* N/Si(100), coverage 10.2 N nm⁻², adsorbed on the clean p(2×2) buckled-dimer reconstruction, 1.18 nm² cell: r²SCAN+rVV10 (remark: a rebuilt layer, which a real surface needn't reach; this method missed its lab check on level shifts) change in vacuum level on surface modification, aligned to the potential in the slab interior 0.11 eV
* initially bare amorphous Al2O3, after replacing 0.9 O per nm² by 2 Br each, 1.11 nm² cell: rev-vdW-DF2//r²SCAN+rVV10 (remark: a rebuilt layer, which a real surface needn't reach; one patch of a glass that a learned potential made) change in vacuum level on surface modification, aligned to the potential in the slab interior 0.58 eV
* clean TiO2-terminated tetragonal SrTiO3(001) surface after substitution of 5.0 O nm⁻² by 2 Br each, 1.21 nm² cell: r²SCAN+rVV10 (remark: a rebuilt layer, which a real surface needn't reach) change in vacuum level on surface modification, aligned to the potential in the slab interior 1.05 eV
* 4H-polytype SiC(000-1) with a single H on each top C atom, after it has adsorbed 2.0 O per nm², 0.98 nm² cell: HSE06//r²SCAN+rVV10 (remark: a rebuilt layer, which a real surface needn't reach; on the hexagonally stacked one of this polytype's two terraces; r2SCAN+rVV10 missed its lab check on level shifts) change in vacuum level on surface modification, aligned to the potential in the slab interior 0.55 eV
* Ge(100)-(2×1), with one H on each dimer atom, after replacing 4.7 H per nm² by Br, 1.28 nm² cell: RPBE//r²SCAN+rVV10 (remark: r2SCAN+rVV10 missed its lab check on level shifts) change in vacuum level on surface modification, aligned to the potential in the slab interior 1.03 eV
* fluorinated rutile GeO2(110) with 5.6 terminal F/nm² and 5.6 bridging F/nm², plus 1.9 adsorbed HF/nm², 1.07 nm² cell: HSE06//r²SCAN+rVV10 (remark: sensitive to the slab's thickness) change in vacuum level on surface modification, aligned to the potential in the slab interior 0.28 eV
* initially bare α-quartz SiO2(0001), closed by siloxane bridges, after replacing 4.9 O per nm² by S, 1.44 nm² cell: RPBE//r²SCAN+rVV10 change in vacuum level on surface modification, aligned to the potential in the slab interior 0.03 eV
* AlN(0001) (0.75 ML OH and 0.25 ML H2O filling the Al top sites) + 4.0 HCl adsorbed per nm², 1.00 nm² cell: HSE06//r²SCAN+rVV10 (remark: a rebuilt layer, which a real surface needn't reach; the polar slab has an unscreened field; the starting surface has a lower form) change in vacuum level on surface modification, aligned to the potential in the slab interior 1.01 eV